## w-aluminum nitride, K_Al, charge +1, spin 3/2, about C3v symmetry, nucleus: Al with 4 N at 1.86 to 1.91 Å, 1.91 Å from the atom with the most spin, mean of 3 alike
DD-PBE0 on HSE06 geometries results
remark: a state with opposed spins is lower; the ground state is unsure
aluminum-27 nuclear quadrupole coupling eQV_zz/h: 6.92 MHz
site spin magnetisation (Voronoi-cell integration): 0.001 electrons